We ran DFT-LDA on YMnFeGe2 (I-4m2) (+0.75% biaxial strain in the (001) plane) and found that its energy relative to the unstrained cell is 1.123 meV/atom and its mean in-plane stress, positive in tension is 1.635 GPa.

When HfS2Br2 (C2/m, No. 12) ((001) biaxial strain, ε = +4.5%) is calculated with PET-OMat-S+D3(BJ) (machine-learned potential), the energy relative to the unstrained cell is 26.72 meV/atom and the mean in-plane stress, positive in tension is 3.528 GPa.

When VAu2 (Cmcm) (-1.5% biaxial strain in the (001) plane) is calculated with PET-OMat-S (machine-learned potential) (remark: doubtful), the energy relative to the unstrained cell is 7.180 meV/atom and the mean in-plane stress, positive in tension is -4.832 GPa.

We ran vdW-DF-cx on Tl2PdF3Br (Amm2) (+2.25% shear strain between [001] and [100]) and found that its energy relative to the unstrained cell is 0.325 meV/atom and its shear stress is 0.200 GPa.

We ran PET-OMAD-S (machine-learned potential) on tetragonal scheelite bismuth orthovanadate (I4_1/a, No. 88) ([001] axis strained uniaxially by -3%) and found that its energy relative to the unstrained cell is 4.559 meV/atom and its uniaxial stress, positive in tension is -3.859 GPa.

When In4BNP4 (R3m, No. 160) ([0001] axis strained uniaxially by -2.4%) is calculated with N12, the energy relative to the unstrained cell is 6.176 meV/atom and the uniaxial stress, positive in tension is -3.985 GPa.

We ran PET-OMat-S (machine-learned potential) on Sn4Ge3Si3 (Imm2, No. 44) ((001) biaxial strain, ε = -3%) and found that its energy relative to the unstrained cell is 13.56 meV/atom and its mean in-plane stress, positive in tension is -2.693 GPa.

When Fr3KBr4 (Cmmm, No. 65) (+3% axial strain along [010] at fixed cross-section) is calculated with GGA-PBEsol, the energy relative to the unstrained cell is 3.165 meV/atom and the uniaxial stress, positive in tension is 0.723 GPa.